Computed values

Compound	Symmetry	System	Functional	Remark	θ_D from elastic constants [K]
orthorhombic Cs₂Ag₂HfSe₄	C222	-	DFT-PBEsol	-	163.0
monoclinic ordered Ba₀.₅Sr₀.₅PbS₂	P2/m	-	DFT-PBEsol	-	246.3
orthorhombic ordered Ba₀.₇₅Ca₀.₂₅O	Cmmm	-	DFT-r2SCAN	-	336.9
K2In	P6/mmm	-	DFT-r2SCAN	-	133.9
rhombohedral LaHfP₂	R-3m	-	DFT-r2SCAN	-	362.0
InGa2AlP4	P-42m	-	DFT-PBEsol	-	400.7
orthorhombic Al₂B₅N₄P₃	Imm2	-	PET-OMAD-S (machine-learned potential)	-	904.1
tetragonal AgAl₂AsSe₂	I-4m2	-	DFT-r2SCAN	-	264.0
orthorhombic MgGa₂GeN₄	Pmm2	-	DFT-PBEsol	-	605.1
monoclinic Pd₂AlPb	P2₁/c	-	DFT-PBEsol	-	247.1
tetragonal ordered Ga₀.₆Al₀.₄P₀.₄Sb₀.₆	I-4m2	-	DFT-PBEsol	-	315.2
monoclinic ordered Rb₁.₅Cs₀.₅AgBi	Pm	-	DFT-r2SCAN	-	104.7
NiAg2Sn4	C2/m	-	DFT-PBEsol	-	225.9
rhombohedral SrSiF	R-3m	-	DFT (LDA)	-	415.4
tetragonal LaYO₂Te	I4mm	-	DFT-PBEsol	-	290.1
monoclinic Nb₂NiBi	P2₁/m	-	DFT-PBEsol	-	229.9
hexagonal BaAg₂	P6/mmm	-	DFT-PBEsol	-	170.2
orthorhombic YAgAl	Pnma	-	PET-OMat-S (machine-learned potential)	-	279.3
rhombohedral Ag₃VSSe₃	R3m	-	DFT-r2SCAN	-	146.6
tetragonal HfTiNbPb	P4mm	-	DFT-HSE06	-	279.8
hexagonal RbBeAs	P6₃/mmc	-	DFT-PBEsol	-	317.6
ZrTaTi6	Amm2	-	DFT-PBEsol	-	288.7
monoclinic ZrPd₃Ge₂Si₂	Pm	in the unit cell of ZrCo₃Ge₂Si₂	DFT-PBEsol	-	300.1
hexagonal TiNi₅	P6₃/mmc	-	PET-OMat-S (machine-learned potential)	-	434.2
tetragonal NbIr₂Co	P4/mmm	-	DFT-PBEsol	-	470.0
rhombohedral Mg₂InN	R-3m	-	DFT-HSE06	-	365.3
BaCaBiBr	R-3m	on the lattice of BaCaSbBr	DFT-PBEsol	-	159.8
monoclinic ZnPb₂SnS₄	C2/m	-	DFT-r2SCAN	doubtful: it relaxed to a cell whose proportions differ from the given one's by over 8%	201.5
rhombohedral ZnSc₂O	R-3m	-	DFT-PBEsol	-	485.0
trigonal CuZrN₂	P3m1	-	DFT-r2SCAN	-	480.8
hexagonal TlYbS₂	P6₃/mmc	-	DFT-r2SCAN	-	225.2
orthorhombic B₄PAsSb₂	Amm2	-	MACE-MPA-0 (machine-learned potential)	-	420.6